First-principles data

CsHSe (R3m, no. 160), Hᵢ⁰, 36-atom supercell
functional: DFT-HSE06
remark: doubtful: two programs disagree under PBEsol
largest atomic spin magnetic moment: 0.641 μ_B

Ba3NbFe2O9 (P-3m1)
functional: HSE03
largest atomic spin magnetic moment: 3.973 μ_B

ilmenite-type NiTiO₃ (112̄0), slab thickness = 10.0 Å
functional: DFT-HSE06
remark: not the ground state
largest atomic spin magnetic moment: 1.745 μ_B

LiAgMn₂Zr₂S₈ (Imm2, no. 44)
functional: B1WC
remark: not the ground state
largest atomic spin magnetic moment: 3.976 μ_B

Ce₂NiGa₁₀ (I4/mmm, no. 139)
functional: DFT-r2SCAN
largest atomic spin magnetic moment: 0.686 μ_B

SrBiFeTiO6 (R3)
functional: TM
remark: not the ground state
largest atomic spin magnetic moment: 0.902 μ_B

MgVO₃ (Cmcm, no. 63)
functional: DFT-HSE06
largest atomic spin magnetic moment: 0.784 μ_B

Sr₂RuZnO₆ (C2/m, no. 12), Na_{Sr}, on 1 of 8 sublattice sites
functional: DFT-PBEsol
largest atomic spin magnetic moment: 0.914 μ_B

LiTaIrAl (F4̄3m, no. 216), Ta_{Li}⁰, 32-atom supercell
functional: DFT (LDA)
largest atomic spin magnetic moment: 0.007 μ_B

VSe2 (P-6m2)
functional: r2SCAN+rVV10
largest atomic spin magnetic moment: 1.120 μ_B

Ba₂LaTaO₆ (C2/m, no. 12), Hf_{La}, on 1 of 4 sublattice sites
functional: mTASK
largest atomic spin magnetic moment: 0.342 μ_B

NaVF₄ (0 0 1) (P2₁/c, no. 14), slab thickness = 11.0 Å
functional: HISS
largest atomic spin magnetic moment: 1.622 μ_B